| compound | case | functional | remark | mean ICOHP per H-O bond, added H with 1 O neighbors [eV] | average covalent bond order ICOBI between H and O for newly added H bonded to 1 O |
|---|---|---|---|---|---|
| tetragonal SrTiO3(001) with a TiO2 top layer, initially bare, after 2.5 HCl per nm² are adsorbed | 1.21 nm² slab cell | r²SCAN+rVV10 | from a provisional projection | -9.39 | 0.77 |